First-principles data

We ran TASK on interstitial H close to the interface of Al$_2$O$_3$ on the In-terminated (001) surface of InP (0.7 Å into the amorphous Al2O3 from interface 2, the lower cation-terminated (001) face of InP against Al2O3, bonded to 1 O at charge +1, bonded to 1 In at charge -1) (remark: one site in one model; a metastable level in HSE06; the H stays a proton, with its electrons on the stack's own atoms; the same calculation in HSE06 missed its lab check) and found that its (0/-1) charge transition level above the VBM of InP is 0.50 eV.